First-principles data

r2SCAN predicts that Ni1 P1 Y1 (P-6m2) has an atomic volume of 16.8 Å3/atom.